Simulation summary

According to PET-OMAD-S (machine-learned potential), the magnesium metagermanate (001) surface (space group C2/m, monoclinic) (film thickness 22.9 Å) has a specific surface energy of 1.39 J/m^2. At the PET-MAD-S 1.6 (machine-learned potential) level, the palladium ditelluride (001) surface (space group Pa-3, cubic) (film thickness 6.6 Å) shows a specific surface energy of 0.18 J/m^2. At the PBE level, the (100) surface of ScGaO3 (space group Pnma) (5.4 Å film) shows a specific surface energy of 1.26 J/m^2. At the revPBE level, the (001) face of titanium dioxide(B) (film thickness 12.5 Å) shows a specific surface energy of 0.32 J/m^2. In the lab, TiO2 (rutile, P42/mnm) shows a mean surface energy of 2.2 J/m² (calorimetry).